Simulation summary

crystal; symmetry; case; theory; remark; result
Li/V co-doped zinc-blende AlN (16.7% Li and 16.7% V, as fractions of cation sites); -; fully relaxed, single Al32Li8V8N48 SQS; r2SCAN+rVV10; an electronic state is unsure; "mean Bader charge on Al atoms 2.49 e; mean Bader charge on V atoms 1.97 e; mean Bader charge on Li atoms 0.87 e; mean Bader charge on N atoms -2.13 e"
pseudomorphic Ni on Pt(110); -; -; GGA-PBEsol; the same calculation in r2SCAN+rVV10 missed its lab check on wetting; "wetting energy per atom for monolayer 1 (relative to unstrained bulk metal, negative if wetting is favorable) -0.13 eV; differential formation energy per atom of monolayer 2 (reference: unstrained bulk metal) 0.66 eV; change in surface free energy from the first ML at 0 K, with the metal chemical potential set to the bulk metal -0.20 J m⁻²; monolayer binding energy per adatom, relative to atoms in vacuum, for the first ML (> 0 if bound) 5.59 eV; energy per atom to bury the first monolayer beneath the top substrate layer 0.25 eV"
freestanding Hf0.5Zr0.5O2 membrane with (100) faces and 8 cation layers, derived from the tetragonal P42/nmc polymorph; -; planes indexed in a 3.6 × 3.6 × 5.2 Å lattice, alternating hafnium and zirconium planes, NH replacing oxygen at 3 site(s) per 37 Å² on each face; one-shot HSE06 on r2SCAN+rVV10 orbitals and geometries; "not checked against measurements; it may have no barrier to the lower form; sensitive to the arrangement of H; only metastable; the k-mesh can miss a band edge"; electron affinity from the bulk CBM, averaged over both surfaces 0.18 eV
gas-phase reaction RhCp(CO)(PH3) → RhCp(PH3) + CO; -; -; CCSD(T)//PBE0-D3(BJ); "not checked against measurements; a species has a lower, rearranged form"; bond dissociation enthalpy, ΔH_298 243.2 kJ/mol
V_O + 2 H near the a-HfO2/a-In3GaZn2O8 interface; -; 6.4 Å from interface 1 on the amorphous In3GaZn2O8 side; HISS; "one site in one model; shallow levels aren't counted; the passivant doesn't stay bonded at the defect"; "most stable defect charge state with the Fermi energy at the amorphous In3GaZn2O8 valence-band edge 4 e; stable defect charge for the Fermi level at the bottom of the conduction band of amorphous In3GaZn2O8 2 e"
gas-phase dissociative electron attachment e⁻ + SiH(NHtBu) → Si(NHtBu)⁻ + H; -; -; CCSD(T)//ωB97X-D3(BJ); "not checked against measurements; a ground state's spin is unsure"; 0 K thermochemical threshold energy 3.14 eV
SiO on Ru(0001); -; -; r2SCAN+rVV10//rev-vdW-DF2; the same calculation in rev-vdW-DF2 missed its lab check; "adsorption energy E_ads (negative = bound) -3.29 eV; formation energy (gas-phase references: H2O, SiH4, H2) -1.53 eV"
the gas-phase ion-pair formation e⁻ + Te(vinyl)2 → Te(vinyl)⁻ + C2H3⁺ + e⁻; -; -; CCSD(T)//ωB97X-D3(BJ); not checked against measurements; 0 K thermochemical threshold energy 9.27 eV
mixed OH- and H-terminated Si(100)-(2×1), one of each on every dimer, OH all on one side of the dimer row; -; "reaction O-H* + O-HfCl3* → (O)2HfCl2* + HCl (later ligand exchange; following O-H* + HfCl4 → O-HfCl3* + HCl; the grafted Hf is bonded to one O and one OH of the surface), surface cell area 1.18 nm²"; rev-vdW-DF2//r2SCAN+rVV10; r2SCAN+rVV10 missed its lab check on barriers; "activation barrier 0.58 eV; activation energy of the reverse reaction starting from the adsorbed products 0.31 eV; overall barrier height, largest energy difference between any state and a later, higher one, counting desorption 0.69 eV"
am-SiO2 with a surface OH concentration of 4.1 per nm²; -; "Al atom (in C2H5Al; bonded to C, and to 2 O of the surface) of the adsorbed product of the step O-H* + O-AlEt2* → (O)2AlEt* + C2H6 (earlier: AlEt3 monomer binds at O-H and loses Et as C2H6), adsorbate coverage of 0.69 per nm²"; PBEsol ΔSCF on r2SCAN+rVV10 geometries; "not checked against measurements; one small patch, and a learned potential made the glass; the surface is metastable, as it has a lower form; the product may have lower forms"; ΔBE(Al 2p3/2) relative to Al bound to 3 C in TEAl vapor 1.57 eV
AlMe2Cl adsorbed on bare α-Al2O3(1-102); -; molecular adsorption, coverage 0.82 nm⁻²; ωB97M-V//r2SCAN+rVV10; not checked against measurements; E(adsorbate/surface) − E(surface) − ½E([AlMe2Cl]2) -2.42 eV
non-crystalline In-Ga oxide of metal composition In:Ga = 2:1; -; "O atom (bonded to 2 In and 2 Ga; 3.39 Å from the defect) at an O vacancy (charge 0; the missing O was bonded to 2 In and 1 Ga; nearest metals In at 1.5 Å, In at 1.8 Å, Ga at 1.9 Å, Ga at 3.5 Å and In at 3.6 Å)"; HSE06 on r2SCAN geometries; "such values missed their lab check; a learned potential made the glass; the sign means little, as η is near 1"; ¹⁷O quadrupole coupling constant (C_Q) -3.09 MHz
reaction Ir(acac)(CO)2(g) → Ir(s) + 2 CH2CO(g) + 1/2 C2H2(g) + 2 CO(g) + H2(g); -; acac: acetylacetonate; RPBE//rev-vdW-DF2; this method missed its lab check, putting depositions too far uphill; "ZPE-uncorrected reaction energy (electronic energies only) 5.23 eV; ΔG at 200 °C with each gas at 1 bar 1.38 eV; ΔG at 300 °C with each gas at 1 bar 0.70 eV; ΔG at 400 °C with each gas at 1 bar 0.01 eV"
gas-phase dissociative electron attachment e⁻ + BF3(NHMe2) → BF2(NHMe2)⁻ (as loosely held pieces) + F; -; -; B2GP-PLYP-D3(BJ)//ωB97X-D3(BJ); not checked against measurements; 0 K thermochemical threshold energy 6.97 eV
molybdenum (Mo); Im-3m, no. 229; Mo-site V at the energy barrier top for 1/2[1-11] shear on (110); r2SCAN meta-GGA; -; "Bader charge of V at the site nearest the fault plane 0.70 e; shortest interatomic distance from V at the site adjacent to the fault plane (closest site) 2.675 Å; vanadium Bader net charge away from the fault (bulk-like site) 0.74 e; nearest-neighbor distance of V far from the fault 2.713 Å; relaxation volume far from the fault -2.4 Å3"
Fe; Im-3m; in shear on (110) along [1-11], other stresses relaxed; r2SCAN meta-GGA; "the same calculation in PBEsol missed its lab check; functionals differ widely for this metal"; theoretical shear strength at the first true-stress peak 5.44 GPa
the reaction Al(CH3)3* → Al(CH3)2* + CH3* on Co(0001); -; -; optB88-vdW//rev-vdW-DF2; "the same calculation in rev-vdW-DF2 missed its lab check; it probably has a faster way to split; no saddle, as the path falls straight to the products; a reactant or product has no intact minimum"; apparent barrier along the proposed path, referenced to the gas-phase reactant -1.26 eV
gas-phase reaction B(NEt2)3 + HF → BF(NEt2)2 + HNEt2; -; -; r2SCAN-D4//PBE0-D3(BJ); "not checked against measurements; the barrier from the reactants' complex may be much higher"; apparent enthalpy barrier of the single step at 298 K, relative to infinitely separated reactants 29.9 kJ/mol
amorphous mixed oxide of indium, gallium and zinc in the atomic proportions 4:1:1; -; "In atom (bonded to 5 O; to 6 O without the defect; 2.40 Å from the defect) at an O vacancy (charge 0; the missing O was bonded to 2 In and 2 Ga; nearest metals Ga at 1.5 Å, Ga at 1.7 Å, In at 2.3 Å, In at 2.4 Å and Ga at 3.4 Å)"; LAK on r2SCAN geometries; "such values missed their lab check, which had only other elements; a learned potential made the glass; the structure isn't a minimum in HSE06"; ¹¹⁵In quadrupolar coupling constant C_Q 250 MHz
the Σ21 (541)[-111] symmetric tilt grain boundary in fcc Au; -; -; r2SCAN meta-GGA; not checked against measurements; single-crystal cleavage work parallel to the boundary planes 2.13 J m⁻²
TiN(001)/a-HfO2/TiN(001) MIM structure with 5.2 added oxygen atoms per nm²; -; "Hf atom (bonded to 7 O at 2.03 to 2.82 Å; 3.0 Å from the defect's centre; 2.8 Å into the amorphous HfO2 from the electrode's outer plane) at F on N's site (in the electrode's outer plane) in a stack"; r2SCAN ΔSCF; "atoms' shifts narrowly missed their lab check; one small model of the interface; the stack has a lower, rebuilt form; includes a wider rearrangement of the stack; atoms move off their sites; a final state screened by an electron from the metal, up to 1 eV under the poorly screened one; the oxide's binding energies are probably too high"; Hf 4f BE shift vs. HfF4(g) (solid from EF, gas from E_vac) -8.49 eV
bare bixbyite In2O3(111) surface; -; ligand transfer O* + BF3 → O-BF2* + F*, which hands F to a top In atom (originally bonded to 5 O), surface unit cell of 1.78 nm²; RPBE//r2SCAN+rVV10; "not checked against measurements; the ligand ends on another atom"; "energy barrier from the adsorbed state 0.23 eV; transition state energy with respect to the separated reactants -0.60 eV; activation barrier in the reverse direction 0.28 eV"
BF3/C54-TiSi2(001), clean surface; -; molecular adsorption, coverage 0.64 nm⁻²; r2SCAN+rVV10; "the thin slab distorts; the surface is metastable, as it has a lower form"; "deformation energy of the surface 0.29 eV; E(adsorbate in adsorbed geometry) − E(relaxed free adsorbate) 2.59 eV; interaction energy between the deformed adsorbate and the deformed surface -4.05 eV; E_ads,nl (nonlocal dispersion part of the adsorption energy) -0.21 eV; adsorption ΔZPE -0.02 eV; highest harmonic wavenumber of the adsorbate 1182 cm-1"
cubic BAs; F-43m; interstitial Ti; r2SCAN with HSE06 band edges; "a lower state may be missing; less sure for a partly filled d or f shell"; "(0/+) donor level above the valence band 1.24 eV; (0/+) donor level below the conduction band 0.58 eV; (-/0) acceptor level above the valence band 1.62 eV; (-/0) acceptor level below the conduction band 0.21 eV"
heavily H-doped ZnO (P6₃mc) at a doping level of 8.8×10²⁰ cm⁻³ (2.08% of O replaced); -; ordered neutral dopants, r2SCAN lattice parameters of the pristine host, site symmetry 3m, spin-orbit coupling neglected; r2SCAN meta-GGA; "not checked against measurements; another form is close in energy, and other methods may prefer it"; "EV(doped) − EV(undoped) with the host cores aligned -0.035 eV; VBM spectral weight 91 %; H share of the VB edge 0.0 %; ΔE_CBM (doped minus undoped, host cores aligned) 0.136 eV; unfolded spectral weight of the conduction band minimum 96 %; H contribution to the conduction band minimum 2.1 %"
tungsten mononitride (WN); Pm-3m, no. 221; point defect Cu(W), chemical-potential range limited by precipitation of the pure elements or by vacancies forming spontaneously, without other compounds as competing phases; r2SCAN meta-GGA; not checked against measurements; "solution energy of Cu under W-rich conditions, relative to bulk Cu 3.07 eV; solution energy of Cu under N-rich conditions, relative to bulk Cu 2.11 eV"
monoclinic-phase HfO2(-111) without adsorbates; -; one impact of a neutral 35 eV Ar atom, incident along the normal, aimed at a point 0.1 Å from the middle of the widest gap between the top atoms, on a line that passes 0.30 Å from O 2.0 Å below the top and 1.78 Å from Hf 1.5 Å below the top, slab at 0 K, at the moment of the greatest force on the projectile; RPBE on r2SCAN geometries; "not checked against measurements; one trajectory, not a mean"; relative potential energy (reference: substrate at rest, projectile far from the surface) 18.34 eV
the gas-phase dissociative electron attachment e⁻ + StBu → (CH3)2CS + CH3⁻; -; parent molecule: tert-butanethiyl radical; r2SCAN-D4//ωB97X-D3(BJ); not checked against measurements; 0 K thermochemical threshold energy 1.34 eV
O interstitial defect in a low-density amorphous InGaZnO4 network (5.24 g cm⁻³); -; site with a peroxide configuration at q = 0, O–Ga = 1.93 Å and O–In = 2.28 Å on one O, O–Zn = 1.96 Å and O–In = 2.22 Å on the other; DD-PBE0; "a learned potential made the glass; not checked against measurements, and a related check on crystals missed; a single hole may be bound too weakly; one site in one model; a lower form of another sort isn't counted"; "(-/0) acceptor level below the conduction band 1.08 eV; (2-/-) double acceptor level below the conduction band 1.69 eV; (-/0) acceptor level above the valence band 2.59 eV; (2-/-) double acceptor level above the valence band 1.97 eV"
electron-impact fragmentation of SiF3(OH) gas into the cation SiF2(OH)⁺ and the atomic anion F⁻; -; -; B2GP-PLYP-D3(BJ)//ωB97X-D3(BJ); not checked against measurements; 0 K thermochemical threshold energy 11.82 eV
Sc-doped wurtzite GaN with Sc on 25% of cation sites; -; (0001) film, -1% biaxial strain, one Ga36Sc12N48 SQS, lowest-barrier unconstrained switching path found, 48 f.u.; r2SCAN+rVV10; -; "average volume per cation in the transition-state structure 24.15 Å3; c/a (TS) 1.649; calculated bandgap (at the transition state) 2.6 eV"
bare W(110); -; reaction TaCl5 → TaCl4* + Cl*, 1.13 nm² cell; optB88-vdW//r2SCAN+rVV10; not checked against measurements; ΔE_rxn (separated reactants → adsorbed products, surface annealed) -4.81 eV